First-principles data

Task: estimate the r²SCAN+rVV10 result for the (1-10) surface of BiSb7F40 (space group P-1).
Answer: surface energy 0.16 J/m2